Simulation summary

We ran PBEsol on tetragonal TaFeRh6 (space group P4/mmm, No. 123) and found that its formation energy is -0.31 eV/atom.
When tetragonal PdHgIn4 (space group P4/mmm, No. 123) is calculated with r²SCAN, the volume is 24.3 Å³/atom.
We ran optPBE-vdW on tetragonal Zr4AgIn3 (space group P4/mmm, No. 123) and found that its density of states within about 0.2 eV of the Fermi level is 0.709 states/eV per atom.
When Hf4FeCu3 (space group P4/mmm) is calculated with PBEsol+DMFT, the largest lasting moment of a d shell in the paramagnet is 0.525 μB, the largest instantaneous moment of a d shell is 1.744 μB and the mass enhancement of the quasiparticles is 1.210.
We ran GAM on Ti3TaMg2C2 (space group P3m1) and found that its formation energy is -0.15 eV/atom.
When tetragonal Pd2CuSn (space group P4/mmm, No. 123) is calculated with r²SCAN, the formation energy is -0.36 eV/atom.
When orthorhombic ordered MgSb0.5As1.5 (space group Cmc2_1, No. 36) (pressurized to 2 GPa) is calculated with M08-HX, the theoretical smallest direct gap is 3.579 eV.
When rhombohedral Pb3Zn2S5 (space group R3m, No. 160) is calculated with r2SCAN+rVV10, the formation energy is -0.75 eV/atom.
When tetragonal Fe4TiSi3 (space group P4/mmm, No. 123) is calculated with PBEsol, the formation energy is -0.74 eV/atom.
When LaPd6Bi (space group P4/mmm) is calculated with PBEsol, the lowest optical phonon at the zone centre (negative if imaginary) is 74.19 cm⁻¹.
When tetragonal PtCo2Ni9 (space group P4/mmm, No. 123) (pressurized to 4 GPa) is calculated with AM05, the magnetic moment is 0.77 μB/atom.
When argyrodite Li6PO5Br is calculated with DD-PBE0, the theoretical smallest direct gap is 8.705 eV.